Calculated properties

Crystal, Symmetry, Case, Functional, Remark, Result
WIr3Co2, -, "(110) thin film, about 8 Å thick, orientation given in the ordered crystal's axes, with copper in place of the outermost cobalt", HSE, doubtful, E_vac − E_F 4.81 eV
tetragonal Ta4Mo5, I4/mmm, -, MS0, -, DOS within ~0.2 eV of E_F 0.591 states/eV per atom
monoclinic ordered Sc2AsSe0.5S0.5, P2/m, "Cl_{S} center, 1 in every 4 substituted", DFT-LDA, doubtful: it includes the strain energy of another functional's geometry, substitutional energy 1.13 eV
hexagonal HfZr2 (10-10), P6/mmm, thickness t = 8.6 Å, HSE12s+SOC, doubtful: it includes the strain energy of another functional's geometry, surface energy per unit area 2.19 J m⁻²
TiFe2Rh, -, "(110) thin film, about 8 Å thick, with osmium in place of the outermost iron", PBEsol+SOC, -, E_vac − E_F 4.55 eV
wolframite InTaO4, P2/c, "Pd_{Ta} center, 1 in every 4 substituted", HSE, -, "lattice parameter a 4.808 Å; b lattice parameter 5.763 Å; cell parameter along the c axis 5.190 Å; doped-site bond distance d_avg, averaged over the 6 nearest neighbours 1.968 Å; relative change in mean atomic volume -0.698 %"
Sr3Fe3Si2NbO14, P321, "Al substituting for Si, 1 in 6", r²SCAN+rVV10, not the ground state, net spin magnetisation per cell 44 μB; maximum local spin moment 3.854 μB
rhombohedral Ta2VN3, R32, -, PET-MAD-S 1.6 (machine-learned potential), -, bulk modulus B 338 GPa
TaCo4Al3, I4/mmm, "(100) surface, 4.1 Å film", GGA-PBEsol, -, surface energy per unit area 2.34 J m⁻²
rhombohedral Ti4NbCN4, R3m, -, optPBE-vdW, -, DOS within ~0.4 eV of E_F 0.396 states/eV per atom
La5RuTe4, I4/m, "(001) surface, 9.6 Å film", r²SCAN, -, surface energy per unit area 0.45 J m⁻²
Si5GeSn4, I-4m2, "Al substituting for Si (site 3 of 3), 1 in 15", r²SCAN, -, "lattice parameter a 4.191 Å; cell parameter along the c axis 29.81 Å; doped-site bond distance d_avg, averaged over the 4 nearest neighbours 2.582 Å; relative change in mean atomic volume 0.611 %"
Sc5Fe, C2/m, "(100) surface, 20.4 Å film", r²SCAN, -, average nearest-neighbor distance ⟨d_NN⟩ 2.752 Å; film thickness (nucleus to nucleus) 18.61 Å; minimum distance between any two atoms 2.605 Å
trigonal TaFeB, P31m, "P_{B} center (6-fold site), 1 in every 9 substituted", GGA-PBEsol, -, substitutional energy -0.51 eV
hexagonal Ti6CoGa2, P-62m, -, r²SCAN, -, formation energy from the elements -0.38 eV/atom
CaMnF5, C2/c, "Mg substituting for Mn, 1 in 4", GGA-PBEsol, not the ground state, net spin magnetisation per cell 11 μB; maximum local spin moment 3.076 μB